Within hybrid DFT (HSE06), Hg1 Mg3 Se1 Te3 (R3m, #160) (remark: doubtful: it includes the strain energy of another functional's geometry) is found to have a ΔH_mix relative to HgMg3Se4 (P-43m) and HgMg3Te4 (P-43m) of 10.94 meV atom⁻¹.